First-principles data

When the recoil ejection of GeBr2 from the surface of clean Ge(100)-p(2×2) buckled-dimer surface after addition of 12.5 Br atoms per nm² (outward momentum normal to the surface imparted to the entire GeBr₂ moiety, attached via 2 Ge–Ge bonds with its Ge lying 1.57 Å beneath the topmost atom, 1.28 nm² simulation cell, 0 K) is calculated with r2SCAN meta-GGA (remark: Bader's method divides the host's own bonds unreliably), the initial Bader charge of the Ge recoil atom is 0.79 e and the mean Bader charge on the bonded Ge neighbors before the kick is 0.58 e.